First-principles data

TM run on L12-ordered CoPt3 finished: density of states within about 0.2 eV of the Fermi energy = 0.861 states/eV per atom, average Fermi velocity = 3.772 10⁵ m/s, spin polarization ratio near the Fermi energy = -15.33 %, largest local spin magnetic moment μ_spin = 2.087 Bohr magnetons; vs experiment: ordered moment 1.64 μB (L1_2 ordered, for Co, bulk, chemically ordered, polarized neutron scattering)
HSE06 run on PtSi2 in Fm-3m finished: density of states within about 0.2 eV of the Fermi energy = 0.231 states/eV per atom
BEEF-vdW run on Mg3SnTe4 in R-3m finished: density of states within about 0.2 eV of the Fermi energy = 0.041 states/eV per atom
optB86b-vdW run on VFeSb in P63/mmc, +3% axial strain in the [1-100] direction finished: density of states within about 0.2 eV of the Fermi energy = 1.412 states/eV per atom